DFT results

formula & space group & system & functional & vacuum work function [eV] \\
\hline
V$_2$Mo$_4$N$_7$ & #193 & (0001) surface plane & DFT-r2SCAN & 3.49 \\